Ge$_2$Pt$_2$Zn (P$\bar{3}$m1), pressure: 8 GPa / DFT-PBEsol / density of states within about 0.2 eV of the Fermi energy: 0.415 states/eV per atom / elastic stiffness c11: 188.7 GPa / elastic stiffness c12: 198.0 GPa / elastic stiffness c13: 156.5 GPa / elastic stiffness c33: 252.9 GPa / elastic stiffness c44: 39.46 GPa
CuPdS$_6$Sn$_2$ (Cm) / rev-vdW-DF2 / total magnetic moment per atom: 0.07 μB/atom